DFT results

* tetragonal ordered Mg0.2Hg0.8S (#119): PBEsol bulk modulus 59 GPa
* rhombohedral LaNi2In (#166): PBEsol bulk modulus 80 GPa
* orthorhombic Cu2GeS3 (#44): PET-OMAD-S (machine-learned potential) bulk modulus 83 GPa
* tetragonal RhCu (#129): r2SCAN bulk modulus 208 GPa
* NiPtCuAl (Pmmm): HSE06 bulk modulus 192 GPa
* monoclinic ordered In0.6Ga0.2Al0.2Sb (#8): PET-OMat-S+D3(BJ) (machine-learned potential) bulk modulus 45 GPa
* tetragonal ordered TiZn0.75Hg0.25 (#139): MACE-MPA-0 (machine-learned potential) bulk modulus 117 GPa
* HgZn2SeTe2 (P3m1): Stillinger-Weber (force field) bulk modulus 56 GPa
* rhombohedral Zr6CN5 (#155): PBEsol bulk modulus 232 GPa
* rhombohedral CdSc4P4S (#160): PET-OMAD-S (machine-learned potential) bulk modulus 71 GPa
* monoclinic ordered HfS1.25Te0.75 (#6): rVV10 bulk modulus 32 GPa
* cubic ordered Hf0.25Zr0.75RuSb (#215): PBEsol bulk modulus 152 GPa